DFT results

SrFe₂Se₆ (strontium iron selenide) (P3̄1m) was studied in DFT (PBEsol), where its enthalpy of formation equals -0.48 eV atom⁻¹. Within DFT (PBEsol), PdSe (P63/mmc) is found to have an enthalpy of formation of -0.30 eV atom⁻¹. LaRu₂GeSi (I4mm) was studied in HSE06 hybrid DFT (remark: doubtful: it includes the strain energy of another functional's geometry), where its enthalpy of formation equals -0.95 eV atom⁻¹. Within DFT (PBEsol), Mg2SiGeP2As2 (P1) (P1 order with 50% unlike pairs) is found to have an enthalpy of formation of -0.30 eV atom⁻¹. LaAgSe (lanthanum silver selenide) (P4/nmm) was studied in HSE06 hybrid DFT (remark: doubtful: it includes the strain energy of another functional's geometry), where its enthalpy of formation equals -1.04 eV atom⁻¹. Within DFT-LDA, Sr2PtGe (R3m) is found to have an enthalpy of formation of -0.73 eV atom⁻¹. Ni₇Sn intermetallic (Fm3̄m) was studied in DFT (PBEsol), where its enthalpy of formation equals -0.05 eV atom⁻¹. Within DFT-LDA, Ti₃Co₃RuAl intermetallic (C222₁) (remark: doubtful: it includes the strain energy of another functional's geometry) is found to have an enthalpy of formation of -0.57 eV atom⁻¹. Within HSE06 hybrid DFT, Ti₄V₂Ge₅ (titanium vanadium germanide) (Ibam) is found to have an enthalpy of formation of -0.69 eV atom⁻¹. Within MACE-MPA-0 (machine-learned potential), Bi2SeO6 (Cmce) is found to have an enthalpy of formation of -1.06 eV atom⁻¹. Within DFT (PBEsol), Sr₄PdCuZn₂ intermetallic (P6̄2m) is found to have an enthalpy of formation of -0.28 eV atom⁻¹. Within r2SCAN meta-GGA, In4P2BiSb (Pmm2) is found to have an enthalpy of formation of -0.19 eV atom⁻¹. YRu3AlSb (P-6m2) was studied in PET-OMat-S (machine-learned potential), where its enthalpy of formation equals -0.29 eV atom⁻¹. LaCo2SiN (Cmcm) was studied in r2SCAN meta-GGA, where its enthalpy of formation equals -0.71 eV atom⁻¹. Within SCAN, CoAl₆Ge₂ (cobalt aluminum germanide) (P6̄) (remark: doubtful: it includes the strain energy of another functional's geometry) is found to have an enthalpy of formation of -0.08 eV atom⁻¹. In the lab, LaB6 (Pm-3m) shows a formation enthalpy of -400.4 kJ/mol (298 K, solution calorimetry in Pt). LaB₆ (lanthanum boride) (Pm3̄m) was studied in PET-OMat-S (machine-learned potential), where its enthalpy of formation equals -0.55 eV atom⁻¹. Ba₂ScSe₄ (barium scandium selenide) (I4/mmm) was studied in DFT (PBEsol), where its enthalpy of formation equals -1.71 eV atom⁻¹. Within r2SCAN meta-GGA, NbPt intermetallic (P4/nmm) is found to have an enthalpy of formation of -0.61 eV atom⁻¹. Within DFT-LDA, HfRhCuZn intermetallic (I4̄m2) (remark: doubtful: it includes the strain energy of another functional's geometry) is found to have an enthalpy of formation of -0.43 eV atom⁻¹. SnZnSe₂ (tin zinc selenide) (P3m1) was studied in PBEsol+D3, where its enthalpy of formation equals -0.33 eV atom⁻¹. LaLuO₃ (lanthanum lutetium oxide) (P2/c) was studied in SevenNet-0 (machine-learned potential), where its enthalpy of formation equals -3.53 eV atom⁻¹. VSn₂ intermetallic (Fddd) was studied in DFT (PBEsol), where its enthalpy of formation equals -0.14 eV atom⁻¹. Within rev-vdW-DF2, AuCu₂S₂ (gold copper sulfide) (I4/mmm) is found to have an enthalpy of formation of -0.13 eV atom⁻¹. Within PET-OMat-S (machine-learned potential), AgCu₅P (silver copper phosphide) (P4/mmm) is found to have an enthalpy of formation of 0.02 eV atom⁻¹. MgNa₂SnTe₄ (magnesium sodium tin telluride) (I4̄) was studied in r2SCAN meta-GGA (remark: doubtful: it relaxed to a cell whose proportions differ from the given one's by over 8%), where its enthalpy of formation equals -0.77 eV atom⁻¹. Within HSE06 hybrid DFT, CdSiF6 (R-3) (remark: doubtful: it includes the strain energy of another functional's geometry) is found to have an enthalpy of formation of -2.96 eV atom⁻¹. Within r2SCAN meta-GGA, W₆PtAl intermetallic (Pm3̄) is found to have an enthalpy of formation of -0.05 eV atom⁻¹. In the lab, ZrN (Fm-3m) shows a formation enthalpy of -87 kcal/mol (298 K). ZrN (P63/mmc) was studied in RPA@r2SCAN, where its enthalpy of formation equals -1.72 eV atom⁻¹. Cu₃Pb intermetallic (Pmmn) was studied in MS-B86bl (remark: doubtful: it includes the strain energy of another functional's geometry), where its enthalpy of formation equals 0.16 eV atom⁻¹. Au₂MnSiS₃Te (Cm) was studied in DFT (PBEsol), where its enthalpy of formation equals -0.18 eV atom⁻¹. Ge₄SSe₂Te (P4mm) was studied in DFT (PBEsol), where its enthalpy of formation equals -0.18 eV atom⁻¹. Within HSE06 hybrid DFT, ZnPb₄S₃Se₂ (I4/mmm) is found to have an enthalpy of formation of -0.55 eV atom⁻¹.